DFT results

Compound, System, Theory, Remark, Result
"2H-WSe2:Re (P63/mmc, 12.5% W-site substitution, [Re] = 2.0×10²¹ cm⁻³)", "bulk layered crystal, periodic neutral dopants, undoped r2SCAN+rVV10 lattice, site symmetry mm2, no SOC", r²SCAN on r²SCAN+rVV10 geometries, "not checked against measurements; another form is close in energy, and other methods may prefer it; its carriers are neither clearly free nor bound", theoretical average energy of the dopant-induced band in the gap above E_v 0.99 eV; theoretical lower edge of the in-gap impurity band relative to the VBM 0.56 eV; theoretical upper limit of the impurity-induced band of gap states above the valence band maximum (VBM) 1.44 eV; occupancy of the in-gap impurity band 50 %; Re character of the in-gap impurity band 35 %; fraction of the in-gap impurity band localized on the nearest neighbors of Re 17 %
"ZnO (hexagonal, P63mc) with 2.78% Pb occupancy on the Zn site (1.2×10²¹ cm⁻³)", "periodically repeated neutral dopants, lattice constants fixed at the undoped r2SCAN values, no SOC", HSE06 on r²SCAN geometries, not checked against measurements, theoretical average energy of the dopant-induced band in the gap above E_v 1.00 eV; theoretical lower edge of the in-gap impurity band relative to the VBM 0.76 eV; theoretical upper limit of the impurity-induced band of gap states above the valence band maximum (VBM) 1.05 eV; occupancy of the in-gap impurity band 100 %; Pb character of the in-gap impurity band 27 %; fraction of the in-gap impurity band localized on the nearest neighbors of Pb 56 %
heavily Ta-doped ZnO (P6₃mc) at a doping level of 5.9×10²⁰ cm⁻³ (1.39% of Zn replaced), "neutral impurities periodically arranged on sites of 3m symmetry, undoped crystal's r2SCAN cell dimensions, no spin-orbit interaction", TASK on r²SCAN geometries, "not checked against measurements; another form is close in energy, and other methods may prefer it", theoretical average energy of the dopant-induced band in the gap above E_v 1.42 eV; theoretical lower edge of the in-gap impurity band relative to the VBM 1.25 eV; theoretical upper limit of the impurity-induced band of gap states above the valence band maximum (VBM) 1.46 eV; occupancy of the in-gap impurity band 100 %; Ta character of the in-gap impurity band 3 %; fraction of the in-gap impurity band localized on the nearest neighbors of Ta 1 %
SiGe (F-43m) with O on 3.12% of the Ge sites (7.3×10²⁰ cm⁻³), "ordered alloy, periodic array of neutral dopants, at the undoped r2SCAN lattice, site symmetry mm2, no spin-orbit coupling", LAK on r²SCAN geometries, not checked against measurements, theoretical average energy of the dopant-induced band in the gap above E_v 0.63 eV; theoretical lower edge of the in-gap impurity band relative to the VBM 0.43 eV; theoretical upper limit of the impurity-induced band of gap states above the valence band maximum (VBM) 0.88 eV; occupancy of the in-gap impurity band 0.0 %; O character of the in-gap impurity band 2 %; fraction of the in-gap impurity band localized on the nearest neighbors of O 44 %